Computed values

crystal  space group  system  theory  remark  result
reaction Ru(EtCp)(dmpd)* + O* → Ru(CH3C(CH2)CHC(CH2)CH2)(EtCp)* + OH* on Ru(10-15) precovered with 5.9 O per nm²  -  1.69 nm² cell, dmpd: 2,4-dimethylpentadienyl  harmonic transition-state theory on r2SCAN+rVV10//rev-vdW-DF2  the same calculation in rev-vdW-DF2 missed its lab check on clean surfaces' barriers; the layer rearranges into a higher form than its reference, and a lower one may exist; the barrier may be far too high, as the path may not begin at the reactant's lowest pose; the search may have missed a lower arrangement of the layer; may be too fast, as any rise to the separated fragments isn't counted  log10(k_f/s⁻¹) at 200 °C, per site at unit coverages -10.3; log10(k_f/s⁻¹) at 300 °C, per site at unit coverages -6.4; log10(k_f/s⁻¹) at 400 °C, per site at unit coverages -3.7
2H-MoTe2 (P63/mmc) with As on 1% of the Te sites (2.6×10²⁰ cm⁻³)  -  bulk layered crystal, periodic array of neutral dopants, at the undoped r2SCAN+rVV10 lattice, no spin-orbit coupling  LAK on r2SCAN+rVV10 geometries  the same calculation in HSE06 missed its lab check  calculated Δ(E_C − E_V) of the pristine host with the same density p of jellium-compensated holes 0.000 eV
Ga-As bond breaking by HF(aq) in GaAs modeled as a Ga(OH)2(H2O)-AsH2 cluster  -  no additional explicit waters, 1 M etchant, path with the incoming group binding the metal first  ωB97M-V/SMD//B3LYP-D4  this method missed its lab check; the metal has fewer neighbors than in many solids, so may react far more easily than its film; the metal may hold too few waters; ωB97M-V's barriers on metals are below measured ones  electronic part (gas phase) of the Gibbs activation barrier at 25 °C 134.0 kJ mol⁻¹; solvation part of ΔG_act (continuum model, T = 25 °C) -32.4 kJ mol⁻¹; ZPE contribution to ΔG‡ at 25 °C -15.2 kJ mol⁻¹; ΔH‡_thermal (25 °C, excl. ZPE) -1.5 kJ mol⁻¹; entropic component of the activation free energy (−TΔS, 25 °C) 3.4 kJ mol⁻¹
amorphous Si3N4 with 4.3 NH2 and 4.3 NH per nm²  -  etch step (*N)SiF3 + H2O(g) → *NH + SiF3(OH)(g) (H2O breaking the last Si-N back bond; once the site has reacted with 2 HF), at the Si that starts bonded to F at 1.57, F at 1.58, F at 1.59 and N at 1.68 Å, whose 1.68 Å bond breaks, 1.16 nm² cell  RPBE//r2SCAN+rVV10  not checked against measurements; one patch of a glass that a learned potential made; one site of one small amorphous model; the reference surface relaxed to a lower form; the surface is metastable, as it has a lower form  adsorption energy of the pre-reaction complex (negative if exothermic) -0.23 eV
dimerized Si0.5Ge0.5(100)-(2×1) with all dimer atoms singly capped by hydrogen  -  etch step (*Ge)2(*SiH)Ge• + FNO(g) → (*Ge)2(*SiH)GeF + NO(g) (the dangling bond taking F from FNO), computational cell spanning 1.22 nm² in the surface plane  r2SCAN+rVV10  not checked against measurements; one random arrangement of the alloy  final-state energy relative to the separated reactants (products still adsorbed) -2.16 eV
α-Al2O3  R-3c  Ge on Al's site next to Si on Al's site, charge -1, spin 1/2, about C3 symmetry, nucleus: Al with 6 O at 1.81 to 1.99 Å, 4.09 Å from the atom with the most spin, mean of 3 alike  HSE  this charge is never the stable one; the isotropic part lacks core polarization  isotropic ²⁷Al HFCC 1.94 MHz; ²⁷Al anisotropic hyperfine constant b (A∥ = a + 2b) 0.31 MHz
gas-phase protolysis MgCp2 + HI → MgCpI + CpH  -  -  r2SCAN-D4//ωB97X-D3(BJ)  -  298 K reaction enthalpy -44.6 kJ mol⁻¹
bulk GaN (P63mc) in which antimony occupies 6.25% of the nitrogen positions (impurity density 2.7×10²¹ cm⁻³)  -  non-SOC calculation, ordered array of neutral impurities, host at its undoped r2SCAN lattice constants  TASK on r2SCAN geometries  not checked against measurements  number of mobile carriers per dopant in the bands of the host 0.00
cubic CaF2  No. 225  sodium–hydrogen defect pair (Na_Ca–H_i), charge 0, C2v symmetry, local vibrational mode: the 3rd highest of 4, a bend or wag of H across its bonds to F and F  r²SCAN  -  harmonic frequency 1089 cm⁻¹; harmonic frequency with the defect's H replaced by D 789 cm⁻¹
reaction TiBr4* + H* → TiBr3* + HBr* on Al-terminated γ-TiAl(110) precovered with 8.8 H per nm²  -  1.37 nm² of surface per periodic cell  r2SCAN+rVV10//rev-vdW-DF2  the same calculation in rev-vdW-DF2 missed its lab check on clean surfaces' barriers; the energy of spin polarization is rev-vdW-DF2's; the layer rearranges into a higher form than its reference, and a lower one may exist; the path's real top is probably higher; only an estimate, as no saddle converged; the slab's lower magnetic state isn't used  E_a relative to separately adsorbed reactants 2.81 eV
a-InGaZnO (In:Ga:Zn = 1:4:1)  -  Ga atom (bonded to 4 O; 2.62 Å from the defect) at interstitial H (charge -1; as H on metal; nearest metals Zn at 1.7 Å, Zn at 1.7 Å, Ga at 2.6 Å, Ga at 3.1 Å and In at 3.3 Å)  r²SCAN  such values missed their lab check; a learned potential made the glass; usually not the lowest form at this charge  ⁷¹Ga quadrupole coupling constant (C_Q) -14.9 MHz; electric-field-gradient (EFG) asymmetry η 0.33
4H-SiC(0001), with one OH on each top Si atom  -  reaction O-H* + AlMe3 → O-AlMe2* + CH4 (first ligand exchange), 0.98 nm² cell  rev-vdW-DF2//r2SCAN+rVV10  r2SCAN+rVV10 missed its lab check on barriers; a lower path may exist; on the hexagonally stacked one of this polytype's two terraces  barrier height ΔE‡ referenced to the adsorbed reactant state 0.41 eV; relative energy of the TS (separated reactants = 0) -0.26 eV; activation barrier for the reverse reaction, starting from the adsorbed products 2.15 eV; overall energy barrier including desorption (largest rise from any state to a subsequent one) 0.41 eV
hydroxyl-covered (0001) face of hexagonal La2O3 with an areal density of 10.0 OH nm⁻²  -  reaction O-H* + O-AlEt2* → (O)2AlEt* + C2H6 (later ligand exchange; following O-H* + AlEt3 → O-AlEt2* + C2H6; the grafted Al is bonded to one O and one OH of the surface), cell cross-section 1.20 nm² parallel to the surface  ωB97M-V//r2SCAN+rVV10  not checked against measurements; may be largely strain; other bonds change too  reaction energy ΔE_r to the isolated products -0.36 eV; ΔE(ads. products), pre-desorption reaction energy -0.66 eV; desorption energy E_des (gaseous product) 0.29 eV
N on O's site with added H near the interface of amorphous Al2O3 on amorphous InGa3Zn2O8  -  6.3 Å into the amorphous InGa3Zn2O8 from interface 1  HSE  one site in one model; includes a wider rearrangement of the stack; an unsure charge correction; the passivant doesn't stay bonded at the defect; not checked against measurements  binding energy of H relative to a free H atom (positive if bound), charge state +5 before and after binding 3.86 eV; binding energy of H relative to a free H atom (positive if bound), charge state +4 before and after binding 3.07 eV; E_bind of H (isolated-atom reference, positive = stable against loss of the atom), E_F at the amorphous InGa3Zn2O8 VBM 5.51 eV; energy released on binding a free H atom, with the Fermi level at mid-gap of amorphous InGa3Zn2O8 4.08 eV
α-cristobalite SiO2(101) surface with 4.9 single silanol groups/nm²  -  reaction Si-O-H* + ZrCl4 → Si-O-ZrCl3* + HCl (next cycle's ligand exchange; following O-H* + SiCl4 → O-SiCl3* + HCl and then O-SiCl3* + H2O → O-SiCl2(OH)* + HCl and then O-SiCl2(OH)* + H2O → O-SiCl(OH)2* + HCl and then O-SiCl(OH)2* + H2O → O-Si(OH)3* + HCl; the grafted Si is bonded to one O of the surface), calculated in a cell of 1.63 square nanometers  r2SCAN+rVV10  this method missed its lab check on barriers  barrier height ΔE‡ referenced to the adsorbed reactant state 0.87 eV; relative energy of the TS (separated reactants = 0) -0.59 eV; activation barrier for the reverse reaction, starting from the adsorbed products 0.33 eV; overall energy barrier including desorption (largest rise from any state to a subsequent one) 0.91 eV
LaCl3(10-10)  -  reaction La(CF3COO)* + 2 Cl* → La vacancy + LaCl2(CF3COO)(g) at a top La atom (originally bonded to 8 Cl), 1.96 nm² cell  r2SCAN+rVV10  not checked against measurements  desorption energy (E_des) of the etch product 5.06 eV
amorphous Ga-Zn oxide (Ga:Zn = 1:2)  -  O atom (bonded to 3 Ga; 2.34 Å from the defect) at an O vacancy holding one H (charge +1; as H on metal; the missing O was bonded to 2 Ga and 1 Zn; nearest metals Ga at 2.1 Å, Zn at 2.3 Å, Ga at 2.4 Å, Ga at 3.0 Å and Zn at 3.2 Å)  HSE06 on r2SCAN geometries  such values missed their lab check; a learned potential made the glass; includes a lasting rearrangement of the glass  ¹⁷O C_Q 5.74 MHz
the reaction SiH3CH3* → SiH2CH3* + H* on Si-terminated IrSi(011) (axes b < a < c) precovered with 2.5 CH2CHCH2 per nm²  -  1.57 nm² cell  rev-vdW-DF2  -  Si–H distance in the transition state, breaking bond 1.63 angstrom; ν_imag of the transition state (magnitude, slab frozen) 133 cm⁻¹; Bader charge on the adsorbate in the transition state (net) 0.05 e; ZPE difference between transition state and initial state -0.03 eV
[Sn(C2H7O7P2)(H2O)4]⁺(aq)  -  roughly square pyramidal, singlet, ligand bound by 1 phosphoryl O, protonated at alcohol O and phosphoryl O ×3; ligand, in any protonation state: 1-hydroxyethane-1,1-diphosphonate  B3LYP-D4/C-PCM with no outer waters  -  bond length Sn–O(phosphoryl) 2.191 angstrom; d_min(Sn–OH2) 2.289 angstrom; maximum Sn–O(water) bond length 2.872 angstrom
single Mo atom adsorbed on monolayer 1T-PtSe2  -  -  r2SCAN+rVV10  this method missed its lab check on metal adatoms; the adatom is metastable, as it's lower once it enters or rearranges the surface  ΔE_ads from the free atom (negative = exothermic) -2.534 eV
an As vacancy near the interface of Al2O3 on cation-terminated In0.5Ga0.5As(001)  -  4.9 Å into the In0.5Ga0.5As from interface 1, the upper cation-terminated (001) face of In0.5Ga0.5As against Al2O3, at a site bonded to 2 Ga + 2 In  TASK  one site in one model; one charge is only metastable; the defect moves or rebonds away from this site; includes a wider rearrangement of the stack; the same calculation in HSE06 missed its lab check  thermodynamic charge transition level ε(-2/-3) referenced to the In0.5Ga0.5As valence band maximum 0.97 eV
a regular Si-N bond near the interface of Si3N4 on Si(001)  -  1.7 Å into the amorphous Si3N4 from interface 2, total charge 0, reaction: among the atoms of Si-N + H2, a step that breaks H-H and forms Si-H and N-H  r2SCAN + transition-state theory with a kT/h prefactor  one path at one site in one model; a more direct path may be much lower; not checked against measurements  log10 of the ZPE-corrected forward rate constant in s⁻¹ at 125 °C -17.9; log10 of the ZPE-corrected forward rate constant in s⁻¹ at 400 °C -5.1; base-10 logarithm of the reverse rate constant (s⁻¹) including zero-point energy at 125 °C -0.1; base-10 logarithm of the reverse rate constant (s⁻¹) including zero-point energy at 400 °C 5.5
the reaction SiCl2CH3* → SiClCH3* + Cl* on Si-terminated HfSi(210) (axes b < c < a)  -  -  RPBE//rev-vdW-DF2  -  E_a from the adsorbed reactant 0.08 eV
slab of GaN with Si3N4-covered polar faces  -  N dangling bond (backed by two Si and one Ga) (charge -1; 1.3 Å into the amorphous Si3N4 from the interface at the Ga face (0001) of GaN; nearest its centre are N at 0.0 Å, Si at 1.7 Å and Si at 1.8 Å) in a stack  PBEsol on HSE06 geometries  atoms' shifts narrowly missed their lab check; one small model of the interface  defect-induced initial-state N 1s core-level shift for one atom 3.0 Å from the defect center -0.51 eV; defect-induced N 1s BE shift without final-state effects (one atom 3.1 Å from the defect center, lower signed value of the 2 site types there) -0.68 eV; defect-induced initial-state N 1s binding-energy shift averaged over 2 atoms 3.1 Å from the defect center (higher-valued of 2 site types at that distance) -0.47 eV; defect-induced initial-state N 1s core-level shift for one atom 3.2 Å from the defect center -0.44 eV; defect-induced Ga 2p XPS binding energy shift in the initial-state approximation, averaged over 2 atoms located 3.2 Å from the center of the defect -0.40 eV; defect-induced initial-state Si 2p core-level shift for one atom 3.5 Å from the defect center -0.50 eV
bare amorphous HfO2  -  F atom (bonded to Hf of the surface) of reacted HF (split into F (on Hf) and H (on O)), coverage 0.84 per nm²  r2SCAN+rVV10  one small patch, and a learned potential made the glass; other products may be lower  length of the F-Hf bond to the substrate 1.91 angstrom; height relative to the topmost heavy atom of the surface before adsorption 0.1 angstrom
amorphous oxide of In and Ga in the atomic ratio 3:1  -  O atom (bonded to 3 In and 1 Ga; 2.78 Å from the defect) at interstitial H (charge +1; as a hydroxyl; nearest metals Ga at 2.4 Å, In at 2.6 Å, In at 2.7 Å, In at 2.9 Å and In at 3.1 Å)  LAK on r2SCAN geometries  such values missed their lab check; a learned potential made the glass  ¹⁷O C_Q -2.74 MHz
a-InGaZnO (In:Ga:Zn = 1:1:4)  -  Zn atom (bonded to 5 O; to 4 O without the defect; 2.51 Å from the defect) at interstitial H (charge +1; as a hydroxyl; nearest metals Zn at 2.4 Å, Zn at 2.5 Å, Zn at 2.5 Å, Zn at 2.7 Å and In at 3.2 Å)  HSE06 on r2SCAN geometries  such values missed their lab check; a learned potential made the glass; the sign means little, as η is near 1  nuclear quadrupole coupling constant C_Q of ⁶⁷Zn 18.1 MHz
CoCl2* → CoCl* + Cl* on Al/Co-terminated CoAl(110) with 6.6 preadsorbed CH3 per nm²  -  0.91 nm² of surface per periodic cell  RPBE//rev-vdW-DF2  -  E_TS − E(separately adsorbed products) 0.42 eV; transition-state energy referenced to the vapor-phase reactant 0.07 eV
isolated Mn(ads) at step B (triangular microfacet) of Rh(111)  -  -  transition-state theory on RPBE with PBEsol's prefactor  the same calculation in r2SCAN+rVV10 missed its lab check on barriers  rate constant k(25 °C) per path for descent of the step by hopping 1100 s⁻¹; rate constant k(100 °C) per path for descent of the step by hopping 83000 s⁻¹; rate constant k(250 °C) per path for descent of the step by hopping 1.1e+07 s⁻¹; rate constant k(400 °C) per path for descent of the step by hopping 1.7e+08 s⁻¹
aqueous conversion of [Hg(NH2OH)2(H2O)3]²⁺ (distorted square pyramidal, singlet, ligand bound by 2 amine N, protonated at O on N ×2) to [Hg(NH2OH)2(H2O)]²⁺ (T-shaped, singlet, ligand bound by 2 amine N, protonated at O on N ×2)  -  balanced by liquid water; ligand, in any protonation state: hydroxylamine  ωB97M-V/SMD//B3LYP-D4 with no outer waters  not checked against measurements  ΔG° at 25 °C 15.1 kJ mol⁻¹
one C atom on free-standing monolayer h-BN with a divacancy  -  -  r2SCAN+rVV10  barely checked against measurements  energy of the most stable site referenced to the pristine-sheet adatom -8.25 eV
a-InGaZnO (In:Ga:Zn = 2:1:1)  -  In atom (bonded to 5 O; 2.74 Å from the defect) at an O vacancy holding two H (charge 0; as two H on metals; the missing O was bonded to 3 In; nearest metals In at 1.9 Å, In at 2.1 Å, In at 2.3 Å, In at 3.1 Å and Ga at 3.4 Å)  HSE06 on r2SCAN geometries  such values missed their lab check, which had only other elements; a learned potential made the glass  C_Q(¹¹⁵In) -237 MHz